First-principles data

bromellite (beryllium oxide), Si incorporated on the O sublattice by HSE06 hybrid DFT (remark: this charge state isn't settled) → magnitude of the Si displacement from its lattice site for defect charge +6 1.59 angstrom
indium gallium zinc oxide (space group R3m, #160), Si incorporated on the O sublattice, Wyckoff 3a site, coordinated by 1 Zn and 3 In, mean neighbour distance 2.13 Å by HSE06 hybrid DFT (remark: this charge state isn't settled) → magnitude of the Si displacement from its lattice site for defect charge +6 2.04 angstrom